ordered InAs0.4Sb0.6 in R3m, +1.5% equibiaxial strain in (11-20) by r2SCAN+D4 => calculated energy gap 0.0 eV; vs expt.: unstrained InAs0.4Sb0.6 (alloy, F-43m): optical gap = 0.1 eV (298 K, approximate composition of gap minimum; may be raised by Moss-Burstein shift, optical absorption)
Cs2O8IBr in I-4m2, +1.5% biaxial strain in the (001) plane by PET-OMat-S+D3(BJ) (machine-learned potential) => volume 22 Å3/atom